crystal & symmetry & case & functional & remark & result \\
\hline
wurtzite boron nitride & - & mercury at the boron position (Hg$_{B}$), 1 out of 18 & PBE+D3 & - & net spin moment of the cell 0.999 μB; largest spin moment on one atom 0.153 μB \\
Al2PAs & P1 & - & PET-OMAD-S+D3(BJ) (machine-learned potential) & - & volume 21 Å³/atom \\
monoclinic CoAl$_{6}$ & C2/m & (1 0 0) slab, film 4.3 angstroms in thickness & r2SCAN meta-GGA & - & density of states within about 0.2 eV of the Fermi level 0.597 states/eV per atom \\
monoclinic TaNbAsP & Pc & (0 1 0) slab, film 4.8 angstroms in thickness & DFT (PBE) & - & work function 4.6 eV \\
rhombohedral Al$_{2}$SeS & R3m & germanium at the aluminum position (Ge$_{Al}$) (next to 1 Al and 3 Se), 1 out of 14 & PBE+D3(BJ) & - & calculated widest gap near the Fermi level 1.296 eV; calculated gap between filled and empty levels 0.000 eV \\
monoclinic KAgSiO$_{3}$ & C2/c & (0 0 1) slab, film 10.0 angstroms in thickness & r2SCAN meta-GGA & - & electron affinity 1.5 eV \\
C54 titanium disilicide & - & neutral boron in an interstitial position (B$_{i}$), 36-atom supercell, Si-rich conditions & optB86b-vdW & doubtful: it includes the strain energy of another functional's geometry & defect formation energy 0.8 eV \\
rhombohedral InAlPSb & R3m & (11-20) slab, film 8.5 angstroms in thickness & PBEsol+D3(BJ) & - & electron affinity 3.9 eV \\